{"formula": "monoclinic Fe2TcCl8", "sg": "C2/m, monoclinic", "xc": "r2SCAN+U+rVV10", "mean Bader basin volume (Fe) [Å³]": 12.9, "mean Bader basin volume (Tc) [Å³]": 12.4, "mean Bader basin volume (Cl) [Å³]": 29.6}
{"formula": "monoclinic VPdAu", "sg": "C2/c, monoclinic", "xc": "r2SCAN meta-GGA", "mean Bader basin volume (V) [Å³]": 10.8, "mean Bader basin volume (Pd) [Å³]": 16.8, "mean Bader basin volume (Au) [Å³]": 19.1}
{"formula": "Ba6PdSe5", "sg": "C2/m", "xc": "r2SCAN+rVV10", "mean Bader basin volume (Ba) [Å³]": 28.6, "mean Bader basin volume (Pd) [Å³]": 41.7, "mean Bader basin volume (Se) [Å³]": 43.1}
{"formula": "C18H15Br2Sb", "sg": "Fdd2", "xc": "r2SCAN+rVV10", "mean Bader basin volume (C) [Å³]": 11.9, "mean Bader basin volume (Sb) [Å³]": 16.7, "mean Bader basin volume (H) [Å³]": 6.9, "mean Bader basin volume (Br) [Å³]": 39.0}
{"formula": "Ho6Co2Ga", "sg": "Immm", "xc": "r2SCAN meta-GGA", "mean Bader basin volume (Ho) [Å³]": 21.8, "mean Bader basin volume (Co) [Å³]": 23.3, "mean Bader basin volume (Ga) [Å³]": 35.4}
{"formula": "orthorhombic KNaSe3", "sg": "Cmc21, orthorhombic", "xc": "r2SCAN+rVV10", "mean Bader basin volume (K) [Å³]": 20.6, "mean Bader basin volume (Na) [Å³]": 10.5, "mean Bader basin volume (Se) [Å³]": 34.7}
{"formula": "orthorhombic FePd3Cu2", "sg": "Cmmm, orthorhombic", "xc": "r2SCAN meta-GGA", "mean Bader basin volume (Fe) [Å³]": 10.3, "mean Bader basin volume (Pd) [Å³]": 16.0, "mean Bader basin volume (Cu) [Å³]": 11.1}
{"formula": "monoclinic Ge2BrCl3", "sg": "C2/m, monoclinic", "xc": "r2SCAN+rVV10", "mean Bader basin volume (Ge) [Å³]": 19.2, "mean Bader basin volume (Br) [Å³]": 36.6, "mean Bader basin volume (Cl) [Å³]": 29.8}
{"formula": "monoclinic VAuGa", "sg": "C2/m, monoclinic", "xc": "r2SCAN meta-GGA", "mean Bader basin volume (V) [Å³]": 11.6, "mean Bader basin volume (Au) [Å³]": 21.3, "mean Bader basin volume (Ga) [Å³]": 14.2}
{"formula": "SrGeOSe2", "sg": "P212121", "xc": "r2SCAN meta-GGA", "mean Bader basin volume (Sr) [Å³]": 20.2, "mean Bader basin volume (Ge) [Å³]": 12.4, "mean Bader basin volume (O) [Å³]": 14.6, "mean Bader basin volume (Se) [Å³]": 38.7}
{"formula": "monoclinic RhAuAl2", "sg": "Cm, monoclinic", "xc": "r2SCAN meta-GGA", "mean Bader basin volume (Rh) [Å³]": 22.7, "mean Bader basin volume (Au) [Å³]": 24.0, "mean Bader basin volume (Al) [Å³]": 6.2}
{"formula": "NaNpI6", "sg": "R-3", "xc": "r2SCAN+U", "mean Bader basin volume (Na) [Å³]": 10.7, "mean Bader basin volume (Np) [Å³]": 21.1, "mean Bader basin volume (I) [Å³]": 52.1}
{"formula": "LaNiZn4", "sg": "P-6m2", "xc": "r2SCAN meta-GGA", "mean Bader basin volume (La) [Å³]": 22.1, "mean Bader basin volume (Ni) [Å³]": 15.4, "mean Bader basin volume (Zn) [Å³]": 16.0}
{"formula": "triclinic C12H8Br2N4Ni", "sg": "P-1, triclinic", "xc": "r2SCAN+rVV10", "mean Bader basin volume (Ni) [Å³]": 10.3, "mean Bader basin volume (C) [Å³]": 10.6, "mean Bader basin volume (N) [Å³]": 17.8, "mean Bader basin volume (H) [Å³]": 5.9, "mean Bader basin volume (Br) [Å³]": 32.9}
{"formula": "tetragonal BaZn2Sn2", "sg": "P4/nmm, tetragonal", "xc": "r2SCAN meta-GGA", "mean Bader basin volume (Ba) [Å³]": 27.6, "mean Bader basin volume (Zn) [Å³]": 19.5, "mean Bader basin volume (Sn) [Å³]": 30.7}
{"formula": "monoclinic ScAgAu4", "sg": "C2/m, monoclinic", "xc": "r2SCAN meta-GGA", "mean Bader basin volume (Sc) [Å³]": 10.2, "mean Bader basin volume (Ag) [Å³]": 16.1, "mean Bader basin volume (Au) [Å³]": 20.5}
{"formula": "monoclinic K2LiMn(CO3)(PO4)", "sg": "P21/m, monoclinic", "xc": "r2SCAN+U", "mean Bader basin volume (K) [Å³]": 18.1, "mean Bader basin volume (Li) [Å³]": 4.2, "mean Bader basin volume (Mn) [Å³]": 11.3, "mean Bader basin volume (C) [Å³]": 3.7, "mean Bader basin volume (P) [Å³]": 2.9, "mean Bader basin volume (O) [Å³]": 17.2}
{"formula": "orthorhombic GdZr2F11", "sg": "Ibam, orthorhombic", "xc": "r2SCAN meta-GGA", "mean Bader basin volume (Gd) [Å³]": 13.9, "mean Bader basin volume (Zr) [Å³]": 9.7, "mean Bader basin volume (F) [Å³]": 14.7}
{"formula": "Sc2ZrAu6", "sg": "C2/m", "xc": "r2SCAN meta-GGA", "mean Bader basin volume (Sc) [Å³]": 10.5, "mean Bader basin volume (Zr) [Å³]": 13.3, "mean Bader basin volume (Au) [Å³]": 22.3}
{"formula": "Mg9InBi2", "sg": "P4/mmm", "xc": "r2SCAN meta-GGA", "mean Bader basin volume (Mg) [Å³]": 12.4, "mean Bader basin volume (In) [Å³]": 59.3, "mean Bader basin volume (Bi) [Å³]": 54.2}
{"formula": "monoclinic Rb2TlI3", "sg": "C2/m, monoclinic", "xc": "r2SCAN+rVV10", "mean Bader basin volume (Rb) [Å³]": 30.4, "mean Bader basin volume (Tl) [Å³]": 35.1, "mean Bader basin volume (I) [Å³]": 59.9}
{"formula": "triclinic C13H8Co2MoO7", "sg": "P-1, triclinic", "xc": "r2SCAN+rVV10", "mean Bader basin volume (Co) [Å³]": 10.1, "mean Bader basin volume (Mo) [Å³]": 13.4, "mean Bader basin volume (H) [Å³]": 6.1, "mean Bader basin volume (C) [Å³]": 9.3, "mean Bader basin volume (O) [Å³]": 18.1}
{"formula": "tetragonal NiRh6Ir", "sg": "P4/mmm, tetragonal", "xc": "r2SCAN meta-GGA", "mean Bader basin volume (Ni) [Å³]": 10.5, "mean Bader basin volume (Rh) [Å³]": 13.7, "mean Bader basin volume (Ir) [Å³]": 15.0}
{"formula": "monoclinic Sc2Hf3TiN6", "sg": "C2/m, monoclinic", "xc": "r2SCAN meta-GGA", "mean Bader basin volume (Sc) [Å³]": 8.7, "mean Bader basin volume (Hf) [Å³]": 10.7, "mean Bader basin volume (Ti) [Å³]": 8.9, "mean Bader basin volume (N) [Å³]": 12.7}
{"formula": "cubic Sr6Bi2NS", "sg": "Fm-3m, cubic", "xc": "r2SCAN+rVV10", "mean Bader basin volume (Sr) [Å³]": 21.9, "mean Bader basin volume (Bi) [Å³]": 66.8, "mean Bader basin volume (N) [Å³]": 20.4, "mean Bader basin volume (S) [Å³]": 31.9}
{"formula": "rhombohedral La8NiIr3Au4", "sg": "R-3m, rhombohedral", "xc": "r2SCAN meta-GGA", "mean Bader basin volume (La) [Å³]": 22.9, "mean Bader basin volume (Ni) [Å³]": 26.7, "mean Bader basin volume (Ir) [Å³]": 32.0, "mean Bader basin volume (Au) [Å³]": 34.6}
{"formula": "HfZrTiPd4As4", "sg": "Pm", "xc": "r2SCAN meta-GGA", "mean Bader basin volume (Hf) [Å³]": 13.7, "mean Bader basin volume (Zr) [Å³]": 13.8, "mean Bader basin volume (Ti) [Å³]": 10.9, "mean Bader basin volume (Pd) [Å³]": 18.1, "mean Bader basin volume (As) [Å³]": 20.8}
{"formula": "rhombohedral Na3Tl2I5", "sg": "R-3m, rhombohedral", "xc": "r2SCAN+rVV10", "mean Bader basin volume (Na) [Å³]": 10.3, "mean Bader basin volume (Tl) [Å³]": 33.3, "mean Bader basin volume (I) [Å³]": 53.2}
{"formula": "Sr4ZnAl", "sg": "P4/mmm", "xc": "r2SCAN meta-GGA", "mean Bader basin volume (Sr) [Å³]": 30.0, "mean Bader basin volume (Zn) [Å³]": 54.7, "mean Bader basin volume (Al) [Å³]": 54.2}
{"formula": "monoclinic C9H16BNS", "sg": "Cc, monoclinic", "xc": "r2SCAN+rVV10", "mean Bader basin volume (C) [Å³]": 10.6, "mean Bader basin volume (H) [Å³]": 7.1, "mean Bader basin volume (B) [Å³]": 2.9, "mean Bader basin volume (N) [Å³]": 8.2, "mean Bader basin volume (S) [Å³]": 28.2}
{"formula": "monoclinic Y6SbAs2P3", "sg": "C2/m, monoclinic", "xc": "r2SCAN meta-GGA", "mean Bader basin volume (Y) [Å³]": 15.5, "mean Bader basin volume (Sb) [Å³]": 38.3, "mean Bader basin volume (As) [Å³]": 33.9, "mean Bader basin volume (P) [Å³]": 32.0}
{"formula": "tetragonal BaAu2Si", "sg": "I-42d, tetragonal", "xc": "r2SCAN meta-GGA", "mean Bader basin volume (Ba) [Å³]": 30.8, "mean Bader basin volume (Au) [Å³]": 32.5, "mean Bader basin volume (Si) [Å³]": 20.8}